DD-PBE0 on HSE06 geometries gives the (As<sub>N</sub>–F<sub>N</sub>) defect complex in wurtzite GaN (P6<sub>3</sub>mc) (charge +1, spin 1/2, about C1 symmetry, nucleus: As with 4 Ga at 2.27 to 2.31 Å, part of the defect, 2.28 Å from the atom with the most spin) (remark: this charge is never the stable one; the isotropic part lacks core polarization) an A<sub>iso</sub>(⁷⁵As) of 29.0 MHz and an axial component T of the As-75 hyperfine tensor (A∥ = a<sub>iso</sub> + 2T) of 10.7 MHz.
harmonic transition-state theory on r2SCAN+rVV10//rev-vdW-DF2 predicts that the reaction AlH3(N(CH3)3)* → AlH3* + N(CH3)3* on Al/Ni-terminated NiAl(110) precovered with 2.4 dmap per nm² (1.64 nm² cell, dmap: 1-dimethylamino-2-propoxide) (remark: the same calculation in rev-vdW-DF2 missed its lab check on clean surfaces' barriers; the layer has a lower arrangement that the search missed; the barrier may be far too high, as the path may not begin at the reactant's lowest pose; any barrier to entering the layer is left out; may be too fast, as any rise to the separated fragments isn't counted) has a log10 γ (reaction probability per gas-phase collision with the surface, no blocking by the layer, 300 °C) of 0.0.
binary-encounter-Bethe (BEB) theory on G0W0 levels//ωB97X-D3(BJ) predicts that gaseous Pt(CO)3(NMe3) (name: tricarbonyl(trimethylamine)platinum) (remark: not checked against measurements) has a total ionization cross section at an incident electron energy of 50 eV of 25.7 Å², a total ionization cross section at an incident electron energy of 70 eV of 27.7 Å², a total ionization cross section at an incident electron energy of 100 eV of 27.4 Å², a total ionization cross section at an incident electron energy of 200 eV of 22.4 Å², a total ionization cross section at an incident electron energy of 500 eV of 13.5 Å² and a total ionization cross section at an incident electron energy of 1000 eV of 8.30 Å².
LAK on r2SCAN geometries gives an In atom (bonded to 5 O; 3.94 Å from the defect) at interstitial H (charge -1; as H on metal; nearest metals Ga at 1.6 Å, In at 2.0 Å, Ga at 2.7 Å, In at 2.7 Å and Ga at 3.3 Å) in a-In-Ga-O (cation ratio In:Ga = 1:1) (remark: such values missed their lab check, which had only other elements; a learned potential made the glass; usually not the lowest form at this charge) a nuclear quadrupole interaction constant C_Q(¹¹⁵In) of -238 MHz.
G0W0@ωB97X-D3(BJ)//ωB97X-D3(BJ) gives gaseous RuCl(CO) (name: carbonylchlororuthenium) (remark: not checked against measurements; a ground state's spin is unsure) an ionization energy of occupied level 13, counted from the highest, degenerate levels grouped of 35.5 eV.
r2SCAN meta-GGA gives Mn<sub>i</sub> in α-quartz GeO<sub>2</sub> (remark: this charge state isn't settled) a d<sub>NN</sub>(Mn–O) at q = +4 of 1.74 Å, a d<sub>NN</sub>(Mn–O) at q = +2 of 2.06 Å and a d<sub>NN</sub>(Mn–O) at q = 0 of 2.02 Å.
HSE06 on r2SCAN geometries predicts that a Ga atom (bonded to 4 O; 2.60 Å from the defect) at an O vacancy holding one H (charge -1; as H on metal; the missing O was bonded to 3 Ga; nearest metals Ga at 1.5 Å, Ga at 1.7 Å, Ga at 2.1 Å, Zn at 3.6 Å and Ga at 3.6 Å) in amorphous Ga-Zn oxide (Ga:Zn = 2:1) (remark: such values missed their lab check; a learned potential made the glass; metals trap two of the electrons) has a ⁷¹Ga NMR quadrupolar coupling parameter C_Q of 14.9 MHz.
r2SCAN+rVV10 gives anatase TiO<sub>2</sub>(001) fluorinated with 4.7 terminal F nm⁻², with 2.3 O nm⁻² each exchanged for 2 F (1.28 nm^2 surface supercell) (remark: a rebuilt layer, which a real surface needn't reach) a n<sub>bb</sub>,broken per simulation cell of 1.
HSE06 on r2SCAN geometries gives an O atom (bonded to 2 In and 2 Zn; 3.17 Å from the defect) at an O vacancy holding one H (charge -1; as H on metal; the missing O was bonded to 2 In and 2 Zn; nearest metals Zn at 2.0 Å, In at 2.0 Å, Zn at 2.2 Å, In at 2.4 Å and Zn at 3.1 Å) in a-InGaZnO (In:Ga:Zn = 5:1:6) (remark: such values missed their lab check; a learned potential made the glass; it may ionize in a larger cell; metals trap two of the electrons, and in HSE06 such forms are almost never as stable as charge +1) a C_Q(¹⁷O) of -2.33 MHz.
RPBE on r2SCAN geometries gives dissolved Sb in Hf (P6<sub>3</sub>/mmc) (remark: the same calculation in r2SCAN missed its lab check on differences between solutes) an equilibrium E<sub>a</sub> for diffusion via vacancies, from the ground-state site of 2.92 eV.
ωB97M-V/SMD//B3LYP-D4 predicts that the intermediate in the aqueous cleavage of the Si-O bond of Si(OH)3-OGe(OH)3 (a cluster model of SiGe's oxide) by two HF (3 further explicit waters, etchant at 1 mol/L, its parts already together, associative path; at this point: adduct) has a Wiberg bond order between the central Si and the leaving O of 0.46, a partial charge on the central Si from IAO population analysis of 1.92 e, an IAO partial charge of the leaving oxygen atom of -0.90 e and a Wiberg index of the Si–F bond just formed of 0.50.
HSE06 hybrid DFT gives the (C<sub>Si</sub>–Zr<sub>Si</sub>) defect complex in alpha-quartz SiO<sub>2</sub> (charge -1, spin 1/2, about C1 symmetry, nucleus: Zr with 5 O at 1.94 to 2.13 Å, part of the defect, 3.04 Å from the atom with the most spin) (remark: a lower, rearranged state exists) a quadrupole interaction constant eQV_zz/h for zirconium-91 of -53.7 MHz, a η<sub>Q</sub> of 0.31, a Voronoi spin population of the atom of 0.032 electrons, an integrated s spin density inside the atomic PAW sphere of 0.007 electrons, a p contribution to the site's PAW-sphere spin magnetisation of 0.001 electrons and a d-orbital spin population in the atom's PAW sphere of 0.027 electrons.
r2SCAN+rVV10 predicts that the reaction P-O + HBr → P-Br + H-O of one molecule with one P-O bond in Si<sub>32</sub>P<sub>4</sub>O<sub>74</sub> model of phosphosilicate glass with one phosphorus atom per eight silicon atoms (at the TS of one bond taken as typical, 1.54 Å long, attacked P 4-fold coordinated by O, leaving O attached to 1 P and 1 Si at 157° from the bond) (remark: the glass is a bond-switching model) has a q<sub>Bader</sub>(attacked P) of 3.49 e, a q<sub>Bader</sub>(leaving O) of -1.48 e, a Bader charge of the bromine from the molecule of -0.54 e and a transferred-H Bader charge of 0.65 e.
HSE06 hybrid DFT predicts that a Si vacancy near the interface of SiO2 on Si0.75Ge0.25(110) strained to Si (2.6 Å into the Si0.75Ge0.25 from interface 2, at a site bonded to 2 Ge + 2 Si) (remark: one site in one model; this method missed its lab check) has an ε(-1/-2) − E<sub>VBM</sub>, Si<sub>0.75</sub>Ge<sub>0.25</sub> of 0.86 eV, a thermodynamic transition level (-1/-2), energy below the conduction band edge of Si<sub>0.75</sub>Ge<sub>0.25</sub> of 0.04 eV, a trap energy E<sub>T</sub> − E<sub>V</sub> for the -1/-2 transition, with respect to the a-SiO<sub>2</sub> valence band of 4.72 eV and a thermodynamic transition level (-1/-2), energy below the conduction band minimum of amorphous SiO<sub>2</sub> of 2.75 eV.
r2SCAN meta-GGA gives a Zn atom (bonded to 5 O; 3.18 Å from the defect) at an O vacancy (charge +2; the missing O was bonded to 3 In and 1 Zn; nearest metals Zn at 1.3 Å, In at 2.3 Å, In at 2.4 Å, In at 2.9 Å and Zn at 3.2 Å) in a-In-Zn-O (cation ratio In:Zn = 5:1) (remark: not checked against measurements; a learned potential made the glass; includes a lasting rearrangement of the glass; without the cell's charged background, about 0.2 eV higher per unit of positive charge; with the core hole its sign may differ) an initial-state Zn 1s binding energy relative to the average for zinc in the defect-free film of -0.14 eV and a Zn 1s binding energy shift without final-state effects, relative to the same atom in the absence of the defect of 0.30 eV.
DFT (PBEsol) gives the band of the Hf-O stretch of OH bonded to Hf (one mode per cell) at the reacting site before the step O-H* + SiCl4 → O-SiCl3* + HCl on HfO<sub>2</sub>(-111) (monoclinic, hydroxylated, terminal OH 2.3/nm², bridging OH 2.3/nm²) (supercell cross-section 1.3 nm²) (remark: such values missed their lab check in r2SCAN+rVV10; less sure, as it couples to atoms that were held) a wave number (harmonic) of 513 1/cm.
r2SCAN meta-GGA predicts that Cu<sub>Si</sub> in zinc blende SiGe (F-43m) (ordered alloy, q = -1) (remark: such values missed their lab check; the ground state's spin is unsure; one k-point can split like atoms by about 0.3 eV) has a Ge 2p binding energy shift from the defect-free crystal in the initial-state approximation, for one atom 2.3 Å from the defect centre (lower value of 2 site types at this distance) of -0.94 eV, an initial-state Ge 2p core-level binding energy shift relative to the pristine crystal, averaged over 2 atoms at 2.3 Å from the defect center (higher value of 2 inequivalent site types at that distance) of -0.70 eV and a Ge 2p E<sub>B</sub>(defective) − E<sub>B</sub>(pristine) in the initial-state picture for an atom 2.4 Å from the defect centre of -0.31 eV.
G0W0@ωB97X-D3(BJ)//ωB97X-D3(BJ) gives gaseous SeO2F2 (name: difluorodioxoselenium) an ionization energy of occupied level 1, counted from the highest, degenerate levels grouped of 13.5 eV, an ionization energy of occupied level 2, counted from the highest, degenerate levels grouped of 14.5 eV, an ionization energy of occupied level 3, counted from the highest, degenerate levels grouped of 16.0 eV, an ionization energy of occupied level 4, counted from the highest, degenerate levels grouped of 17.0 eV, an ionization energy of occupied level 5, counted from the highest, degenerate levels grouped of 17.6 eV and an ionization energy of occupied level 6, counted from the highest, degenerate levels grouped of 18.7 eV.
TASK on r2SCAN geometries gives Si<sub>3</sub>Ge (space group P-4m2) in which Pb replaces 3.12% of the Ge atoms (3.8×10²⁰ cm⁻³) (long-range-ordered alloy, regularly spaced neutral dopants, constrained to the pristine r2SCAN cell, no SO coupling) (remark: not checked against measurements) a number of free carriers each dopant contributes to the host bands of 0.00.
r2SCAN meta-GGA predicts that substitution of Si by C at the coincidence interface formed by the Si-terminated (111) surface of NiSi<sub>2</sub> and the Ta-terminated (0001) surface of WC-type TaN (solute coverage 1 atom per 0.88 nm², 7:12 coincidence cell, 10.9° rotation, TaN strained -1% and -1%) (remark: this method missed its lab check; an idealized interface, with no sites tried inside the TaN; the host has moments that may be an artifact; the conductor would break within itself first) has a solute-induced change in the work of separation per solute atom in the Rice-Wang model, solute on the NiSi<sub>2</sub> side after fracture (negative = embrittling) of 1.92 eV and a change in interfacial work of separation ΔW<sub>sep</sub> per area, solute on the NiSi<sub>2</sub> side after fracture of 0.35 J/m2.
HSE06 on r2SCAN geometries predicts that an H atom (of a hydroxyl; nearest O at 0.984 and 1.80 Å; its O has Ga at 1.88 Å (which has 4 O), Ga at 1.91 Å (5 O)) at interstitial H (charge +1; as a hydroxyl; nearest metals Ga at 2.6 Å, Ga at 2.6 Å, Ga at 2.7 Å, Ga at 3.1 Å and In at 3.3 Å) in amorphous In-Ga oxide (In:Ga = 1:2) (remark: such values missed their lab check, which had only other elements; a learned potential made the glass; includes a lasting rearrangement of the glass) has a ²H quadrupolar coupling constant (C_Q) of 0.233 MHz and an asymmetry parameter η of the electric field gradient tensor of 0.08.
r2SCAN-D4//ωB97X-D3(BJ) gives the metathesis reaction GeCl<sub>4</sub> + In(CH<sub>3</sub>)<sub>3</sub> → GeCl<sub>3</sub>CH<sub>3</sub> + In(CH<sub>3</sub>)<sub>2</sub>Cl in the gas phase (remark: not checked against measurements) a Δ<sub>r</sub>H(298 K) of -116.7 kJ mol⁻¹.
PBEsol on HSE06 geometries predicts that Mg<sub>B</sub> in BN (F-43m) (charge +1, spin 1, about C3v symmetry, nucleus: B with 4 N at 1.56 to 1.57 Å, 2.77 Å from the atom with the most spin, mean of 3 alike) (remark: probably depends on the cell's size) has an isotropic hyperfine parameter a for ¹¹B of -1.49 MHz, a ¹¹B anisotropic hyperfine constant b (A∥ = a + 2b) of 0.17 MHz, a C<sub>Q</sub>(¹¹B) of -0.07 MHz and a Voronoi spin population of the atom of -0.001 electrons.
LAK on r2SCAN geometries gives an O atom (neighbours Ga at 1.87 Å (which has 4 O), Ga at 1.91 Å (4 O), Ga at 2.01 Å (5 O), Zn at 2.37 Å (4 O); 2.94 Å from the defect) at an O vacancy (charge 0; the missing O was bonded to 1 Ga and 2 Zn; nearest metals Ga at 1.5 Å, Zn at 1.5 Å, Zn at 1.9 Å, Ga at 3.0 Å and Zn at 3.3 Å) in amorphous Ga-Zn oxide (Ga:Zn = 1:2) (remark: such values missed their lab check; a learned potential made the glass) a C_Q(¹⁷O) of 2.34 MHz and an asymmetry parameter η of the electric field gradient tensor of 0.54.